[PBE] AlIn₂Ga₃N₆ in #12: avg. distance from In to its 6 NNs = 2.283 Å, avg. distance from Al to its 6 NNs = 2.128 Å
[PBEsol] ScInGeSiO₇ in #1: avg. distance from In to its 6 NNs = 2.184 Å
[PBEsol] Na₃YIn₂S₆ in #12: avg. distance from In to its 6 NNs = 2.644 Å, avg. distance from Y to its 6 NNs = 2.725 Å
[PBEsol] Cu₃AlIn₂O₆ in #12: avg. distance from In to its 6 NNs = 2.178 Å, avg. distance from Al to its 6 NNs = 1.935 Å